GGA-PBEsol gives a (110) film of V3W6Cr2 (about 8 Å thick (on the ordered crystal's own axes), with Fe for the outermost Cr) a magnetic moment of 0.18 μB per atom.
SevenNet-l3i5 (machine-learned potential) gives trigonal Y<sub>2</sub>Pt<sub>4</sub>InGa [P-3m1] an elastic constant C44 of 38.79 GPa and a Poisson's ratio (Hill average) of 0.387.
HSE predicts that rhombohedral Ge<sub>7</sub>S<sub>2</sub>Se<sub>4</sub>Te [R3m] has a calculated widest gap near the Fermi level of 0.393 eV and a calculated gap between filled and empty levels of 0.393 eV.
PET-OMat-S+D3(BJ) (machine-learned potential) predicts that monoclinic TlInCl<sub>6</sub> [C2] has a formation energy of -1.19 eV per atom.
r²SCAN gives substitutional Cd on the Ga site in tetragonal ZrAuGa<sub>2</sub> [P4/mmm] (substituted fraction x = 1/16) a density of states within about 0.4 eV of the Fermi level of 0.373 states/eV per atom.
MS0 gives the neutral H interstitial in trigonal K<sub>3</sub>BiAs<sub>6</sub>Se<sub>12</sub> [P-3] (calculated in a cell of 44 atoms) a net spin moment of the cell of 1 μB and a largest spin moment on one atom of 0.178 μB.
PET-OMAD-S (machine-learned potential) predicts that substitutional Na on the Mg site in triclinic Mg<sub>2</sub>Pb<sub>5</sub>Se<sub>7</sub> [P-1] (substituted fraction x = 1/4) has a substitution energy of 0.45 eV.
r²SCAN predicts that substitutional Be on the Ga site in rhombohedral LaGaO<sub>3</sub> [R-3c] (substituted fraction x = 1/6) has a lattice constant a of 5.503 Å, a lattice constant c of 13.39 Å, a mean distance from the doped site to its 6 nearest neighbours of 1.962 Å and a change in volume per atom of -1.446 %.
r²SCAN predicts that substitutional W on the Mg site in tetragonal MgAl<sub>2</sub>O<sub>4</sub> [I4<sub>1</sub>/amd] (substituted fraction x = 1/4) has a net spin moment of the cell of 4 μB and a largest spin moment on one atom of 2.752 μB.
M11-L predicts that a neutral Al-on-Nb antisite in NbAuAl2 [P4/mmm] (32-atom cell) has a density of states within about 0.4 eV of the Fermi level of 0.383 states/eV per atom.
GGA-PBEsol gives a neutral Au-on-Y antisite in Y2AuIn8 [Cmmm] (33-atom cell, from the pure elements) a formation energy of 2.02 eV.
r²SCAN predicts that a (11-20)-oriented trigonal Ni<sub>2</sub>CuIn<sub>2</sub> surface [P3m1] (film 4.2 angstroms in thickness) has a work function of 4.43 eV.
r²SCAN gives Sb substituting for Sc in Sc2C [P-3m1] (1 in 18) a substitution energy of 1.76 eV.
r²SCAN predicts that substitutional Re on the Mo site in orthorhombic Ti<sub>3</sub>MoSi<sub>4</sub> [Pmmm] (substituted fraction x = 1/4) has a substitution energy of 0.51 eV.
PET-MAD-S 1.6 (machine-learned potential) gives a neutral Ga-on-Te antisite (next to 6 Ga) in rhombohedral In<sub>2</sub>Ga<sub>2</sub>STe<sub>3</sub> [R3m] (relative to the pure elements, supercell of 32 atoms) a formation energy of 0.79 eV.
r²SCAN predicts that an As substitutional on Te (site 1 of 2) in monoclinic Zn₃SSeTe [Pm] (sublattice concentration 1/4) has a lattice constant a of 7.051 Å, a lattice constant b of 3.928 Å, a lattice constant c of 9.924 Å, a mean distance from the doped site to its 4 nearest neighbours of 2.411 Å and a change in volume per atom of -2.350 %.
GGA-PBEsol predicts that rhombohedral Sn<sub>3</sub>Si<sub>4</sub>Ge<sub>7</sub> [R3] has a calculated widest gap near the Fermi level of 0.372 eV and a calculated gap between filled and empty levels of 0.372 eV.
r²SCAN gives substitutional Pt on the Al site in hexagonal AgAlO<sub>2</sub> [P6<sub>3</sub>/mmc] (12.5% Pt-doped) a lattice constant a of 2.909 Å, a lattice constant c of 12.44 Å, a mean distance from the doped site to its 6 nearest neighbours of 2.037 Å and a change in volume per atom of 3.502 %.
WC predicts that the (10-10) surface of NaRhS2 [P-3m1] (9.3 Å film) has an electron affinity of 4.60 eV.
r²SCAN predicts that the neutral Zn self-interstitial in tetragonal MgLa<sub>2</sub>Pt<sub>3</sub>Zn<sub>4</sub> [P-4m2] (calculated in a cell of 30 atoms) has a density of states within about 0.4 eV of the Fermi level of 0.487 states/eV per atom.
r²SCAN gives a neutral Si vacancy (next to 1 Mo, 5 Si and 4 W) in W3MoGe2Si6 [Pm] (24-atom cell) a density of states within about 0.4 eV of the Fermi level of 0.355 states/eV per atom.
GAM predicts that NbRh [P2/m] has a density of states within about 0.4 eV of the Fermi level of 1.016 states/eV per atom.
optB88-vdW gives substitutional Sn on the In site in cubic ZrPtPdIn [F-43m] (substituted fraction x = 1/8) a density of states within about 0.4 eV of the Fermi level of 0.570 states/eV per atom.
DFT-LDA gives substitutional Co on the Al site in Cu2Sb-type MnAlGe [P4/nmm] (substituted fraction x = 1/8) (remark: doubtful: it includes the strain energy of another functional's geometry) a substitution energy of 0.73 eV.
DFT-LDA gives substitutional Pb on the Ti site in orthorhombic HfTi<sub>2</sub>N [Cmmm] (substituted fraction x = 1/18) (remark: doubtful: it includes the strain energy of another functional's geometry) a substitution energy of 3.22 eV.
r²SCAN predicts that CaAuZn2Ga [Fmm2] has a lattice constant a of 5.956 Å, a lattice constant b of 5.969 Å, a lattice constant c of 10.94 Å, a density of 7.474 g/cm³, a mean distance to the nearest neighbour of 2.661 Å and a mean distance from Zn to its 8 nearest neighbours of 2.778 Å.
r²SCAN gives a neutral Pd vacancy (12-fold site) in hexagonal Pd<sub>6</sub>Sn<sub>2</sub>Te [P-62m] (calculated in a cell of 27 atoms) a density of states within about 0.4 eV of the Fermi level of 0.370 states/eV per atom.
HSE gives substitutional Ca on the Ag site in L12 Pt<sub>3</sub>Ag (substituted fraction x = 1/8) a density of states within about 0.4 eV of the Fermi level of 0.632 states/eV per atom.
HSE gives a (1 1 0)-oriented monoclinic HfV<sub>2</sub>O<sub>6</sub> surface [C2/m] (film 6.5 angstroms in thickness) a calculated band gap of 2.53 eV.
r²SCAN+D3(BJ) predicts that monoclinic MgZn<sub>3</sub>SeTe<sub>3</sub> [Cm] has an electron effective mass of 0.17 electron masses.
GGA-PBEsol predicts that a neutral Ba vacancy (4-fold site) in monoclinic BaSn<sub>2</sub>O<sub>3</sub> [C2] (relative to the pure elements, supercell of 36 atoms) has a formation energy of 6.64 eV.
GGA-PBEsol predicts that N substituting for O (2-fold site) in SrH2PbO2Br2 [Cm] (1 in 16) (remark: doubtful: the result may have an error that comes from the set-up or the analysis) has a largest spin moment on one atom of 0.207 μB.